formula	space group	case	theory	remark	result
AlNaI4	I-4	on the lattice of CuAlI4	r2SCAN meta-GGA	without LO-TO splitting	maximum zone-center phonon frequency (no LO-TO splitting) 346 cm⁻¹
Ni2Lu2GeSi	P-6m2	-	PET-OMat-S (machine-learned potential)	-	average volume per atom 17 Å3/atom
SnSi3	Pmmn	-3% uniaxial strain along [010]	WC	-	average volume per atom 23 Å3/atom
ZnPdRhAg	F-43m	-	PET-MAD-S 1.6 (machine-learned potential)	-	average volume per atom 15 Å3/atom
CuRu4Nb3	I4/mmm	-3.6% biaxial strain in the (001) plane	HSE06 hybrid DFT	doubtful	density of states N(E) averaged over approximately EF ± 0.2 eV 0.195 states/eV per atom
InGaPSb	P3m1	-2% biaxial strain in the (0001) plane	HSE06 hybrid DFT	-	computed band gap 0.0 eV
ZnFr4P2	R-3m	-	PET-MAD-S 1.6 (machine-learned potential)	-	GH 7.20 GPa; Young's modulus E in the Hill approximation 18.87 GPa; single-crystal elastic constant C11 28.68 GPa; single-crystal elastic constant C12 14.09 GPa; single-crystal elastic constant C13 8.04 GPa; single-crystal elastic constant C33 32.46 GPa
VYS4	P-1	at 2 GPa	rVV10	-	computed minimum direct band gap 1.273 eV
ScAgPdIn	I-4m2	on the lattice of ScIrPdIn	optB88-vdW	-	density of states N(E) averaged over approximately EF ± 0.2 eV 0.534 states/eV per atom; Fermi-surface average of vF 4.680 10⁵ m/s
Ga4CdP4Te	R3m	-	r2SCAN meta-GGA	-	lowest zone-center optical phonon frequency (negative if imaginary) 24.75 cm⁻¹
Sn6SiO8	F-43m	-	rVV10	-	GH 21.20 GPa; Young's modulus E in the Hill approximation 54.32 GPa; single-crystal elastic constant C11 60.11 GPa; single-crystal elastic constant C12 32.02 GPa; single-crystal elastic constant C44 27.94 GPa; Poisson's ratio (Voigt–Reuss–Hill average) 0.281
Al4GaN5	I4/m	at 16 GPa	r2SCAN meta-GGA	doubtful: two programs disagree under PBEsol	lattice thermal conductivity (κxx + κyy + κzz)/3 at 300 K 50.07 W/m·K; lattice thermal conductivity κL along c at 300 K 50.25 W/m·K; isotropic average of the lattice thermal conductivity tensor at 300 K in the absence of isotopic disorder 50.63 W/m·K